First-principles data

PET-OMAD-S (machine-learned potential) run on Na2CdSnSe4 in C2/m, -1.5% biaxial strain in the (010) plane finished: energy relative to the unstrained cell = 2.523 meV/atom, mean in-plane stress, positive in tension = -1.143 GPa
MEAM (force field) run on Pt5Al3 in Pbam, -1.2% biaxial strain in the (001) plane finished: energy relative to the unstrained cell = 3.894 meV/atom, mean in-plane stress, positive in tension = -3.736 GPa
PET-OMAD-S (machine-learned potential) run on NiAuAg6In4 in Cm, +2% biaxial strain in the (010) plane, other dimensions held finished: energy relative to the unstrained cell = 8.490 meV/atom, mean in-plane stress, positive in tension = 3.632 GPa
PET-MAD-S 1.6 (machine-learned potential) run on Pt2NiCuAl5 in P3m1, +0.75% uniaxial strain along [0001] finished: energy relative to the unstrained cell = 0.259 meV/atom, uniaxial stress, positive in tension = 0.693 GPa
PET-OMAD-S (machine-learned potential) run on InGaAlP3 in P3m1, -0.75% uniaxial strain along [1-100] finished: energy relative to the unstrained cell = 0.390 meV/atom, uniaxial stress, positive in tension = -0.745 GPa
PET-OMat-S+D3(BJ) (machine-learned potential) run on ordered SnS1.25Se0.75 in P3m1, +3% biaxial strain in the (0001) plane, other dimensions held finished: energy relative to the unstrained cell = 18.33 meV/atom, mean in-plane stress, positive in tension = 3.885 GPa
PBE+D3(BJ) run on In2GaAl2As5 in R3m, -1% biaxial strain in the (11-20) plane finished: energy relative to the unstrained cell = 2.010 meV/atom, mean in-plane stress, positive in tension = -1.300 GPa
PET-MAD-S 1.6 (machine-learned potential) run on gallium nitride, +2% uniaxial strain along [1-100] finished: energy relative to the unstrained cell = 4.056 meV/atom, uniaxial stress, positive in tension = 5.777 GPa
DFT (PBEsol) run on TiSi3O8 in P-4m2, +1% uniaxial strain along [001] finished: energy relative to the unstrained cell = 0.366 meV/atom, uniaxial stress, positive in tension = 0.668 GPa
PET-OMat-S+D3(BJ) (machine-learned potential) run on Ta2O5 in Cmmm, +1.5% shear strain between [010] and [100] finished: energy relative to the unstrained cell = 0.143 meV/atom, shear stress = 0.196 GPa
DFT (PBE) run on cubic barium titanate, +2% uniaxial strain along [001] finished: energy relative to the unstrained cell = 3.326 meV/atom, uniaxial stress, positive in tension = 4.054 GPa
PET-OMAD-S (machine-learned potential) run on delta′-dititanium nitride in I4_1/amd, +2% biaxial strain in the (001) plane, other dimensions held finished: energy relative to the unstrained cell = 13.88 meV/atom, mean in-plane stress, positive in tension = 8.684 GPa